{"compound": "GaN (gallium(III) nitride)", "system": "P–Li defect pair (P_N–Li_Ga), charge +1, spin 1/2, about C1 symmetry, nucleus: Ga with 4 N at 1.92 to 2.00 Å, 3.03 Å from the atom with the most spin", "method": "HSE06", "remark": "this charge is never the stable one; the isotropic part lacks core polarization", "principal ⁶⁹Ga hyperfine value (smallest in size) [MHz]": 9.80, "principal ⁶⁹Ga hyperfine value (middle in size) [MHz]": 10.1, "principal ⁶⁹Ga hyperfine value (largest in size) [MHz]": 13.7}
{"compound": "β-gallia", "space_group": "C2/m, No. 12", "system": "Si–C defect pair (Si_Ga–C_O), charge 0, spin 1/2, on the Ga site with 4 O at a mean 1.84 Å and the O site with 3 Ga at a mean 1.87 Å, about C1 symmetry, nucleus: Ga with 3 O at 1.86 to 1.91 Å and 1 C at 1.89 Å, 1.89 Å from the atom with the most spin", "method": "HSE06", "remark": "the isotropic part lacks core polarization", "principal ⁶⁹Ga hyperfine value (smallest in size) [MHz]": -167, "principal ⁶⁹Ga hyperfine value (middle in size) [MHz]": -182, "principal ⁶⁹Ga hyperfine value (largest in size) [MHz]": -185}